Crystal  Symmetry  Case  Theory  Remark  Workfunction [eV]  expt.
PdPtGe2 (100)  Pmn21  t_film = 5.5 Å  PBE  -  4.4  -
Nb2ZrHf2S10  -  antimony substitutional on sulfur (site 6 of 10) in a sheet, 10% Sb substitution  LDA  doubtful  5.6  -
PdIrSi2 (100)  Pmn21  t_film = 7.0 Å  PBEsol  -  4.8  -
CoSi2  -  (110) film, about 8 Å thick  LDA  -  5.2  -
NbTa2C3 (001)  I4/mmm  t_film = 6.7 Å  PBEsol  -  3.6  -
MnSb (11-20)  P63/mmc  t_film = 4.0 Å  PBEsol  -  4.5  -
CuAl  -  thin (10-10)-oriented layer, thickness ≈ 7 Å, indexed as {211} in the underlying cubic cell  PBEsol  -  4.3  -
SnGe (0001)  R-3m  d_slab = 21.5 Å, hydrogen termination  PBEsol  -  4.6  -
B20 NiSi (001)  P213  t_film = 11.2 Å  PBEsol  -  4.8  NiSi (Pnma): work function 4.7 eV
Ta3B4  Immm  (010) surface, 8.2 Å film  PBEsol  -  4.7  -
TaBiS4  Cm  freestanding sheet, layer count 1  r²SCAN  -  6.3  -
CoNi3Si2  P21/m  (010) surface, 7.3 Å film  LDA  -  5.3  -